DFT results

Calculations on a parallel bilayer of ZrS2 on GaSe in AbbA BcA stacking (sites lettered from the bottom, anions in capitals, strained to a common lattice) with optB86b-vdW (remark: not checked against measurements; sensitive to the choice of valence shells) yield a vertical separation between the closest atomic planes of neighboring layers of 3.075 angstrom. Calculations on parallel-stacked bilayer BN (Ab Bc registry) (under -1% biaxial strain, stacking listed bottom to top, anions in uppercase) with optB86b-vdW (remark: not checked against measurements; sensitive to the choice of valence shells) yield a vertical separation between the closest atomic planes of neighboring layers of 3.265 angstrom. Calculations on a rhombohedral-stacked WS2 bilayer in the AbA BcB configuration (under -1% biaxial strain, stacking listed bottom to top, anions in uppercase) with r2SCAN+rVV10 (remark: not checked against measurements) yield a vertical separation between the closest atomic planes of neighboring layers of 3.150 angstrom, an out-of-plane potential difference (top minus bottom, in vacuum) of -50.0 mV, an ω_shear (rigid layers) of 16.3 cm⁻¹, a layer-breathing mode (LBM) frequency for rigid layers of 28.7 cm⁻¹, a K-point splitting of the top two valence bands of 56 meV and a V_top − V_bottom (mean electrostatic potential at each layer's atoms) of -49.1 mV. With r2SCAN+rVV10, we obtain for 1L H-WSTe (Te-W-S, Te side down) on 1L MoSe2 in the AbA BaB configuration (sites labeled bottom to top, uppercase for anions and lowercase for cations, strained to the same lattice parameter) (remark: not checked against measurements) a vertical separation between the closest atomic planes of neighboring layers of 3.416 angstrom, an out-of-plane potential difference (top minus bottom, in vacuum) of -1321.4 mV, an ω_shear (rigid layers) of 17.2 cm⁻¹, a layer-breathing mode (LBM) frequency for rigid layers of 27.6 cm⁻¹ and an interlayer charge transfer (electrons moved from the lower to the upper layer) of -4.94 ×10¹² cm⁻². Calculations on an anti-aligned SnS2-on-ZrS2 bilayer in the AbC AcB registry (sites labeled bottom to top, uppercase for anions and lowercase for cations, strained to the same lattice parameter) with optB86b-vdW (remark: not checked against measurements; sensitive to the choice of valence shells) yield a vertical separation between the closest atomic planes of neighboring layers of 2.943 angstrom. Calculations on two-layer PtSe2 with antiparallel alignment and atomic planes ordered AbC AcB from bottom to top (under 4 GPa of vertical compressive stress, atomic planes lettered upward, capitals mark anions) with optB86b-vdW (remark: not checked against measurements; sensitive to the choice of valence shells) yield a vertical separation between the closest atomic planes of neighboring layers of 2.472 angstrom. With optB86b-vdW, we obtain for two-layer HfS2 with antiparallel alignment and atomic planes ordered AbC AcB from bottom to top (under -2% biaxial strain, stacking listed bottom to top, anions in uppercase) (remark: not checked against measurements; sensitive to the choice of valence shells) a vertical separation between the closest atomic planes of neighboring layers of 3.018 angstrom. With DFT-LDA, we obtain for a parallel bilayer of WSe2 in AbA BcB stacking (at +2% biaxial strain, sites lettered from the bottom, anions in capitals) (remark: not checked against measurements) a vertical separation between the closest atomic planes of neighboring layers of 3.036 angstrom, an out-of-plane potential difference (top minus bottom, in vacuum) of -77.0 mV, an ω_shear (rigid layers) of 17.0 cm⁻¹, a layer-breathing mode (LBM) frequency for rigid layers of 26.4 cm⁻¹, a K-point splitting of the top two valence bands of 90 meV and a V_top − V_bottom (mean electrostatic potential at each layer's atoms) of -75.0 mV. With optB86b-vdW, we obtain for a bilayer of α-In2Se3-type Ga2S3 (fourfold side down) in AbBcA BcCaB stacking (stacking sequence read from the bottom up, capital letters denote anions) (remark: not checked against measurements; sensitive to the choice of valence shells) a vertical separation between the closest atomic planes of neighboring layers of 3.071 angstrom. With r2SCAN+rVV10, we obtain for double-layer α-In2Se3 with an AcBbA lower layer (4-fold side up) and a BcCaB upper layer (4-fold side down) (under 8 GPa of vertical compressive stress, atomic planes lettered upward, capitals mark anions) (remark: not checked against measurements; a layer's own planes slip at some shifts, so it may keep its form only by symmetry; the stacking is a saddle in r2SCAN+rVV10 once the layers' own planes may shear) a vertical separation between the closest atomic planes of neighboring layers of 2.450 angstrom, an out-of-plane potential difference (top minus bottom, in vacuum) of 1.5 mV, an ω_shear (rigid layers) of 27.8 cm⁻¹, a layer-breathing mode (LBM) frequency for rigid layers of 46.9 cm⁻¹, a V_top − V_bottom (mean electrostatic potential at each layer's atoms) of 7.6 mV and an interlayer charge transfer (electrons moved from the lower to the upper layer) of 0.76 ×10¹² cm⁻². With optB86b-vdW, we obtain for an antiparallel bilayer of SnSe2 on ZrSe2 in AbC AcB stacking (sites lettered from the bottom, anions in capitals, strained to a common lattice) (remark: not checked against measurements; sensitive to the choice of valence shells) a vertical separation between the closest atomic planes of neighboring layers of 2.997 angstrom. Calculations on an anti-aligned PtSe2-on-ZrS2 bilayer in the AbC AcB registry (sites labeled bottom to top, uppercase for anions and lowercase for cations, strained to the same lattice parameter) with DFT-LDA (remark: not checked against measurements) yield a vertical separation between the closest atomic planes of neighboring layers of 2.847 angstrom, an out-of-plane potential difference (top minus bottom, in vacuum) of 37.6 mV, an ω_shear (rigid layers) of 17.4 cm⁻¹ and a layer-breathing mode (LBM) frequency for rigid layers of 37.5 cm⁻¹. Calculations on two-layer PtS2 with antiparallel alignment and atomic planes ordered AbC AcB from bottom to top (under 1 GPa of vertical compressive stress, atomic planes lettered upward, capitals mark anions) with r2SCAN+rVV10 (remark: not checked against measurements) yield a vertical separation between the closest atomic planes of neighboring layers of 2.785 angstrom, an out-of-plane potential difference (top minus bottom, in vacuum) of 117.7 mV, an ω_shear (rigid layers) of 22.3 cm⁻¹, a layer-breathing mode (LBM) frequency for rigid layers of 35.3 cm⁻¹, a V_top − V_bottom (mean electrostatic potential at each layer's atoms) of 110.0 mV and an interlayer charge transfer (electrons moved from the lower to the upper layer) of -4.31 ×10¹² cm⁻². Calculations on the HfS2 (top)/H-MoTe2 (bottom) bilayer with antiparallel alignment and AbA BaC stacking (sites labeled bottom to top, uppercase for anions and lowercase for cations, strained to the same lattice parameter) with DFT-LDA (remark: not checked against measurements; rough, as the gap is nearly or fully closed) yield a vertical separation between the closest atomic planes of neighboring layers of 3.126 angstrom, an out-of-plane potential difference (top minus bottom, in vacuum) of -338.9 mV, an ω_shear (rigid layers) of 12.8 cm⁻¹ and a layer-breathing mode (LBM) frequency for rigid layers of 29.9 cm⁻¹. Calculations on a bilayer of WSSe (S-W-Se from the bottom) in AbA BaB stacking (stacking sequence read from the bottom up, capital letters denote anions) with DFT-LDA (remark: not checked against measurements) yield a vertical separation between the closest atomic planes of neighboring layers of 3.004 angstrom, an out-of-plane potential difference (top minus bottom, in vacuum) of 1301.4 mV, an ω_shear (rigid layers) of 18.7 cm⁻¹ and a layer-breathing mode (LBM) frequency for rigid layers of 29.6 cm⁻¹. With r2SCAN+rVV10, we obtain for an antiparallel bilayer of CdI2-type CaCl2 on InSe in AbbA BaC stacking (sites labeled bottom to top, uppercase for anions and lowercase for cations, strained to the same lattice parameter) (remark: not checked against measurements) a vertical separation between the closest atomic planes of neighboring layers of 3.077 angstrom, an out-of-plane potential difference (top minus bottom, in vacuum) of 43.1 mV, an ω_shear (rigid layers) of 18.4 cm⁻¹, a layer-breathing mode (LBM) frequency for rigid layers of 33.0 cm⁻¹ and an interlayer charge transfer (electrons moved from the lower to the upper layer) of -1.04 ×10¹² cm⁻². With optB86b-vdW, we obtain for a parallel bilayer of GaS on H-MoTe2 in AbA BccB stacking (sites labeled bottom to top, uppercase for anions and lowercase for cations, strained to the same lattice parameter) (remark: not checked against measurements; sensitive to the choice of valence shells) a vertical separation between the closest atomic planes of neighboring layers of 3.283 angstrom. Calculations on a bilayer of GaSe-type Ga2SSe (Se-Ga-Ga-S from the bottom) on H-MoTe2 in AbA BccB stacking (sites labeled bottom to top, uppercase for anions and lowercase for cations, strained to the same lattice parameter) with optB86b-vdW (remark: not checked against measurements; sensitive to the choice of valence shells) yield a vertical separation between the closest atomic planes of neighboring layers of 3.329 angstrom. Calculations on the AbA-BcB stacking configuration of an R-type MoSe2-on-WSe2 bilayer (sites labeled bottom to top, uppercase for anions and lowercase for cations, strained to the same lattice parameter) with r2SCAN+rVV10 (remark: not checked against measurements) yield a vertical separation between the closest atomic planes of neighboring layers of 3.266 angstrom, an out-of-plane potential difference (top minus bottom, in vacuum) of -82.8 mV, an ω_shear (rigid layers) of 15.3 cm⁻¹, a layer-breathing mode (LBM) frequency for rigid layers of 26.7 cm⁻¹ and an interlayer charge transfer (electrons moved from the lower to the upper layer) of 2.48 ×10¹² cm⁻². Calculations on an anti-aligned SnSe2-on-HfSe2 bilayer in the AbC AcB registry (sites labeled bottom to top, uppercase for anions and lowercase for cations, strained to the same lattice parameter) with rev-vdW-DF2 (remark: not checked against measurements; sensitive to the choice of valence shells) yield a vertical separation between the closest atomic planes of neighboring layers of 3.036 angstrom. Calculations on 1L-WSSe on 1L-WSe2 (AbA/BaB, Se-W-S bottom to top) (sites labeled bottom to top, uppercase for anions and lowercase for cations, strained to the same lattice parameter) with r2SCAN+rVV10 (remark: not checked against measurements) yield a vertical separation between the closest atomic planes of neighboring layers of 3.286 angstrom, an out-of-plane potential difference (top minus bottom, in vacuum) of -702.8 mV, an ω_shear (rigid layers) of 15.5 cm⁻¹, a layer-breathing mode (LBM) frequency for rigid layers of 26.4 cm⁻¹ and an interlayer charge transfer (electrons moved from the lower to the upper layer) of -0.08 ×10¹² cm⁻². With r2SCAN+rVV10, we obtain for a vdW heterobilayer (top layer ZrSe2, bottom layer GaSe, parallel alignment, AbbA BcA stacking) (sites labeled bottom to top, uppercase for anions and lowercase for cations, strained to the same lattice parameter) (remark: not checked against measurements) a vertical separation between the closest atomic planes of neighboring layers of 3.185 angstrom, an out-of-plane potential difference (top minus bottom, in vacuum) of -84.6 mV, an ω_shear (rigid layers) of 14.6 cm⁻¹, a layer-breathing mode (LBM) frequency for rigid layers of 28.7 cm⁻¹ and an interlayer charge transfer (electrons moved from the lower to the upper layer) of 2.15 ×10¹² cm⁻².